Computed values

AlRhPr(101) slab in Pnma, No. 62 by DFT-r2SCAN => γ_surf 1.06 J m⁻²
La2Si3O9 in P63/m, No. 176 by HSE06 (on a learned potential's structures, which DFT didn't relax again where its forces were small, with any size correction from that potential's own relaxations, and in HSE06's lattice) => HSE06 migration barrier of interstitial Cu along the lowest-energy path 0.868 eV
Rb2AgVSe4 in Fddd, start: r²SCAN by GW (G₀W₀@r2SCAN) => theoretical VBM–CBM gap 2.30 eV
manganocolumbite (manganese niobate) by r2SCAN+rVV10 => compression modulus 152 GPa
KHC5O4S2(100) slab in P21/c, No. 14 by DFT-r2SCAN => γ_surf 0.20 J m⁻²
palladium monotelluride in P42/m, No. 84 by r2SCAN+rVV10 => compression modulus 89 GPa
Li2NiSiO4 in Pmn21 by r2SCAN+U => magnetic moment 0.00 Bohr magnetons per atom
In2RhCa in Pnma, No. 62 by DFT-r2SCAN => E_form -0.63 eV/atom